DFT results

| Compound | Symmetry | System | Method | Remark | Valence band maximum below the vacuum level [eV] |
|---|---|---|---|---|---|
| Bi1 Se1 Te1 Tl1 (11-20) | R3m | 4.3 Å film | LDA | - | 4.9 |
| rhombohedral BiAlO3 (11-20) | R3c | 5.4 Å film | PBE+D4 | - | 4.3 |
| Mn1 Pt1 S4 | P2/m | sheet, 1 layer | HSE06 | - | 6.5 |
| I1 In1 | Cmcm | sheet, 2 layers | PBE0@PBE | - | 5.4 |
| Se2 W1 | - | sheet | revTPSS | - | 5.2 |
| Al2NP | R3m | (11-20) surface, 8.6 Å film | PBE | - | 5.0 |
| Bi1 Sb1 Te3 | R3m | sheet, 2 layers | LDA | - | 5.1 |
| theophrastite (H2NiO2) | - | sheet, 3 layers | LDA | - | 2.2 |
| In2Al3P5 | Imm2 | (100) surface, 6.0 Å film | PBEsol | - | 5.5 |
| CuPt-ordered InP0.5As0.5 (11-20) | - | 8.5 Å film | LDA | - | 5.2 |
| N1 Na1 O2 (010) | Imm2 | 8.1 Å film | BLYP | - | 5.8 |
| ordered Mo0.5W0.5S2 | C2/m | sheet, 1 layer | PBE+D3(BJ) | - | 5.8 |
| In1 N3 Sc2 (10-10) | P-3m1 | 11.3 Å film | r²SCAN | - | 3.8 |
| ordered In0.5Al0.5P0.5Sb0.5 (11-20) | R3m | 4.3 Å film | PBEsol+D3(BJ) | - | 5.3 |
| In2CS | R3m | (11-20) surface, 7.7 Å film | PBE | - | 4.9 |
| Bi3 Sb1 Se2 Te4 | Cm | sheet, 1 layer | PBE+D3(BJ) | doubtful | 5.7 |